Calculated properties

r²SCAN+D3(BJ) run on ZrPbS3Se in Cmc21 finished: volumetric mass density = 5.297 g/cc, average nearest-neighbour interatomic distance = 2.440 Å, lattice parameter a = 3.731 Å, unit-cell parameter b = 13.92 Å, cell length c = 11.43 Å, average nearest-neighbor distance around Pb (CN = 3) = 2.709 Å
HSE06 hybrid DFT run on CoPt2NiSi2 in R3m, #160, under biaxial strain of +1.5% in the (0001) plane finished: DOS near EF (about ±0.2 eV) = 0.209 states/eV per atom, strain-induced change in total energy = 4.591 meV/atom, average of the two in-plane principal stresses (tension taken as positive) = 3.712 GPa
DFT (PBEsol) run on Li5NBr2 in Immm, #71 finished: formation enthalpy = -1.07 eV atom⁻¹
optB88-vdW run on AgGeSeS2 in C2/m, #12, (001) in-plane biaxial strain of +3%, no out-of-plane cell relaxation finished: calculated electronic band gap = 0.00 eV
GFN1-xTB (tight binding) run on Pb6HgTe7 in I4/mmm, #139 finished: cell volume per atom = 29.8 Å^3/atom
r2SCAN meta-GGA run on Ta3NbHf2C6 in P3m1 finished: cell volume per atom = 11.5 Å^3/atom
DFT (PBEsol) run on Ti3Ru2Au in P4/mmm finished: ab-plane ρ × λ = 9.179 10⁻¹⁶ Ω m², ρλ product along [001] = 15.39 10⁻¹⁶ Ω m², Poisson's ratio (Voigt–Reuss–Hill average) = 0.343, longitudinal sound speed in the polycrystalline material = 5.383 km s⁻¹, speed of sound (shear waves, polycrystal) = 2.632 km s⁻¹, θD from elastic constants = 356.8 K
DFT (PBEsol) run on CaLiScIn in F-43m, #216 (remark: without LO-TO splitting) finished: maximum zone-center phonon frequency (no LO-TO splitting) = 281 1/cm
DFT (PBEsol) run on stannite Ag2ZnGeS4 finished: hole conductivity effective mass (directional harmonic mean) = 0.242 m_0, Hill-averaged shear modulus GH = 21.83 GPa, Hill-averaged Young's modulus = 59.33 GPa, elastic stiffness c11 = 82.77 GPa, elastic stiffness c12 = 59.16 GPa
PET-OMat-S (machine-learned potential) run on TiNiSb in P63mc, #186 (remark: without LO-TO splitting) finished: maximum zone-center phonon frequency (no LO-TO splitting) = 235 1/cm
MACE-MPA-0 (machine-learned potential) run on LaInSiGe in P3m1, #156 finished: speed of sound (shear waves, polycrystal) = 1.898 km s⁻¹, θD from elastic constants = 218.5 K
PET-OMAD-S (machine-learned potential) run on magnesium indium selenide in P-42m, #111 finished: cell volume per atom = 27.8 Å^3/atom
DFT (PBEsol) run on B2NP in P-4m2, -1.5% biaxial strain in the (110) plane finished: wavenumber of the lowest-lying optical phonon at the Brillouin zone centre (negative if imaginary) = 254.7 1/cm
MACE-MPA-0 (machine-learned potential) run on Ruddlesden–Popper Sr3Ti2O7 in I4/mmm, -1.6% biaxial strain in the (001) plane finished: strain-induced change in total energy = 6.012 meV/atom, average of the two in-plane principal stresses (tension taken as positive) = -4.697 GPa
r2SCAN meta-GGA run on SrLa2HfO6 in R3, #146 finished: hole conductivity effective mass (directional harmonic mean) = 2.089 m_0
PBEsol+D3 run on Ga2AlP2Sb in P3m1 finished: cell volume per atom = 22.7 Å^3/atom
mBEEF run on thallium gallium disulfide in I4/mcm, #140 finished: calculated electronic band gap = 0.00 eV [experiment: TlGaS2 (C2/c): band gap = 2.45 eV (direct)]
GFN1-xTB (tight binding) run on Ga3P2As in I-4m2 (remark: without LO-TO splitting) finished: maximum zone-center phonon frequency (no LO-TO splitting) = 327 1/cm
HSE06 hybrid DFT run on scandium monotelluride in P63/mmc, #194, at a pressure of 4.5 GPa (remark: without LO-TO splitting) finished: maximum zone-center phonon frequency (no LO-TO splitting) = 251 1/cm
r2SCAN meta-GGA run on Au3Hg2 in I4/mmm, #139 (remark: without LO-TO splitting) finished: maximum zone-center phonon frequency (no LO-TO splitting) = 113 1/cm
AK13 run on Mg2GeSiP4 in I-4 finished: hole conductivity effective mass (directional harmonic mean) = 0.504 m_0
r²SCAN+D3(BJ) run on LaIBr2 in Cmc21, #36, +1% [100] uniaxial strain finished: distance from I to its farthest first-shell neighbor = 3.370 Å, average strain perpendicular to the loading direction = -0.328 %
rVV10 run on PtGe3S4Se2Te2 in P1 finished: volumetric mass density = 5.719 g/cc, average nearest-neighbour interatomic distance = 2.528 Å, lattice parameter a = 6.390 Å, unit-cell parameter b = 6.909 Å, cell length c = 7.377 Å, Ge-site bond length averaged over the 6 nearest neighbours = 2.608 Å
HSE06 hybrid DFT run on CaS2 in Cmcm (remark: without LO-TO splitting) finished: maximum zone-center phonon frequency (no LO-TO splitting) = 495 1/cm
HSE06 hybrid DFT run on orthorhombic perovskite potassium niobate, under biaxial strain of +1.6% in the (010) plane finished: calculated minimum direct band gap = 4.308 eV
vdW-DF2 run on MgPbSn4Se3S3 in P2/m, #10 finished: electron effective mass = 0.23 m_0
DFT (PBEsol) run on LiPbF3 in R3m, #160 finished: hole conductivity effective mass (directional harmonic mean) = 1.362 m_0, elastic stiffness c11 = 94.84 GPa, elastic stiffness c12 = 29.67 GPa, elastic stiffness c13 = 13.75 GPa, elastic stiffness c33 = 69.27 GPa
PET-OMAD-S (machine-learned potential) run on Pt2Mo-type VNi2 in Immm, +3% uniaxial strain along [001] (remark: without LO-TO splitting) finished: maximum zone-center phonon frequency (no LO-TO splitting) = 274 1/cm
DFT (PBEsol) run on Ru2CuAl3 in Cmmm, at 2.5 GPa (remark: without LO-TO splitting) finished: maximum zone-center phonon frequency (no LO-TO splitting) = 400 1/cm
DFT (PBEsol) run on ordered Ga0.2Al0.8P0.2Sb0.8 in R3m, #160, under biaxial strain of +3% in the (0001) plane (remark: without LO-TO splitting) finished: maximum zone-center phonon frequency (no LO-TO splitting) = 408 1/cm
DFT (PBEsol) run on Al2B3N4Sb in Imm2, #44 finished: DOS near EF (about ±0.2 eV) = 0.142 states/eV per atom
DFT (PBEsol) run on B4P2NSb in P-4m2 finished: formation enthalpy = 0.06 eV atom⁻¹